DFT results

* Hf4NbZn5 [P4/mmm], neutral zinc vacancy (V_Zn) (site 3 of 3), cell size N_atoms = 40: r2SCAN density of states within about 0.4 eV of the Fermi energy 0.564 states/eV per atom
* NiAlGe [F-43m], zinc on the nickel site (Zn_Ni), 1 of 8 replaced: vdW-DF-cx density of states within about 0.4 eV of the Fermi energy 0.285 states/eV per atom
* Pb2ZrNbO6 [R3m]: HSE12s density of states within about 0.4 eV of the Fermi energy 0.347 states/eV per atom
* MoV3Se8 [Pm]: r2SCAN density of states within about 0.4 eV of the Fermi energy 0.279 states/eV per atom, spin polarization around the Fermi energy -14.31 %, maximum local spin moment 1.105 μ_B
* Nb2WSi6 [C222], aluminum on the silicon site (Al_Si) (next to 2 Nb, 9 Si and 3 W), dopant: Al, 2.08%: r2SCAN density of states within about 0.4 eV of the Fermi energy 0.293 states/eV per atom
* Hf3Ti2Se10 [P-3m1]: rVV10 density of states within about 0.4 eV of the Fermi energy 0.276 states/eV per atom
* In5Te2SeS2 [C2/m], neutral S interstitial, 30-atom cell: optB88-vdW density of states within about 0.4 eV of the Fermi energy 0.346 states/eV per atom
* NbPd6Cu [P4/mmm], neutral niobium vacancy (V_Nb), cell size N_atoms = 32: optB88-vdW density of states within about 0.4 eV of the Fermi energy 0.943 states/eV per atom